1. single B atom adsorbed on Ta(110): r2SCAN+rVV10 shortest interatomic distance to Ta at the equilibrium adsorption site (lowest in energy) 2.14 angstrom, z$_{ad}$ − z$_{top}$(clean) at the lowest-energy site 0.57 angstrom, QTAIM (Bader) charge at the minimum-energy site -1.45 e, Hirshfeld spin moment (absolute value) of the adsorbed atom at its global-minimum adsorption site 0.00 μ_B